hcp calcium (P6₃/mmc, hexagonal), initially HCP; LDA; resistivity times mean free path, ρλ (in the basal plane) 31.69 10⁻¹⁶ Ω m²; resistivity times mean free path, ρλ (along c) 13.96 10⁻¹⁶ Ω m²; energy relative to the fcc structure 9.12 meV/atom